Q: What does Stillinger-Weber (force field) give for a sheet of WS2 (-1% biaxial strain in its plane)?
A: The strain energy per atom is 2.813 meV atom⁻¹ and the average in-plane stress (tensile positive) is -1.633 N/m.

Task: estimate the GGA-PBEsol result for Ni₃Pd₂PtSi₃ (space group No. 6) ((001) biaxial strain, ε = +1%).
Answer: density of states within about 0.2 eV of the Fermi energy 0.247 states/eV per atom

Q: What does GGA-PBE give for AlGaO₃ (space group No. 8) (+1.5% (100) biaxial strain, out-of-plane dimension fixed)?
A: The harmonic mean of the directional hole effective masses is 3.735 m0.

Task: estimate the PET-MAD-S 1.6 (machine-learned potential) result for Al₅As₂InSb₄ (space group No. 156).
Answer: elastic stiffness coefficient c44 25.58 GPa, Poisson's ratio from the Hill-averaged bulk and shear moduli 0.277, theoretical Vickers hardness (Hv, empirical model) 4.256 GPa, longitudinal wave velocity of the polycrystalline aggregate 4.580 km/s, polycrystalline transverse sound velocity 2.545 km/s and Debye temperature from elastic constants 277.3 K